Calculated properties

crystal; symmetry; case; method; result
51R-SiC; -; (0001) biaxial strain, ε_∥ = +2%, ε_⊥ = 0; DFT (PBEsol); "mean nearest-neighbor separation 1.899 Å; d_min(Si–first shell) 1.897 Å; maximum distance from Si to its first-shell neighbors 1.917 Å"
tetragonal Ca2FeTaO6; P4/mmm, no. 123; constrained to the Pb2FeTaO6 lattice; DFT (PBEsol); "mean nearest-neighbor separation 2.096 Å; mean distance d_avg of the 12 nearest atoms from the Ca site 2.829 Å"
NaCl-type LaBi; -; constrained to the LaSb lattice; DFT (PBEsol); "mean nearest-neighbor separation 3.224 Å; mean distance d_avg of the 6 nearest atoms from the Bi site 3.224 Å"
trigonal FeCoNi; P3m1, no. 156; uniaxially strained by +2% along [0001], zero transverse strain; DFT (PBEsol); "mean nearest-neighbor separation 2.457 Å; d_min(Co–first shell) 2.457 Å; maximum distance from Co to its first-shell neighbors 2.534 Å"
tetragonal ordered Sc0.5Ga0.5N; P4/mmm, no. 123; constrained to the ScInN2 lattice; DFT (PBE); "mean nearest-neighbor separation 2.302 Å; mean distance d_avg of the 6 nearest atoms from the Ga site 2.311 Å"
PdBrI; R3m; on the lattice of NiBrI; rev-vdW-DF2; "mean nearest-neighbor separation 2.699 Å; mean distance d_avg of the 6 nearest atoms from the Pd site 2.711 Å"
monoclinic MoReS2Se2; Cm, no. 8; (100) biaxial strain, ε_∥ = +1.6%, ε_⊥ = 0; PBE+D3(BJ); "mean nearest-neighbor separation 2.433 Å; d_min(Mo–first shell) 2.403 Å; maximum distance from Mo to its first-shell neighbors 2.585 Å"
orthorhombic ordered Hf0.75Ti0.25N; Pmm2, no. 25; uniaxially strained by -2.25% along [001], zero transverse strain; DFT (r2SCAN); "mean nearest-neighbor separation 2.191 Å; d_min(Ti–first shell) 2.176 Å; maximum distance from Ti to its first-shell neighbors 2.203 Å"
MoReS4; -; sheet, +1.5% biaxial strain in its plane; DFT (PBEsol); "mean nearest-neighbor separation 2.379 Å; distance between the outermost atomic planes 3.230 Å; d_min(S–first shell) 2.363 Å; maximum distance from S to its first-shell neighbors 2.448 Å"
trigonal Ta2NbMoCo8; P3m1, no. 156; (0001) biaxial strain, ε_∥ = +2.4%, ε_⊥ = 0; DFT (PBE); "mean nearest-neighbor separation 2.508 Å; d_min(Nb–first shell) 2.786 Å; maximum distance from Nb to its first-shell neighbors 3.012 Å"
orthorhombic Ni3GeSi2; Pmm2, no. 25; (001) biaxial strain, ε_∥ = +2%, ε_⊥ = 0; DFT (PBE); "mean nearest-neighbor separation 2.348 Å; d_min(Ni–first shell) 2.309 Å; maximum distance from Ni to its first-shell neighbors 2.771 Å"
tetragonal Ca2GaTaO6; I4/m, no. 87; constrained to the Sr2GaTaO6 lattice; DFT (PBEsol); "mean nearest-neighbor separation 2.091 Å; mean distance d_avg of the 12 nearest atoms from the Ca site 2.798 Å"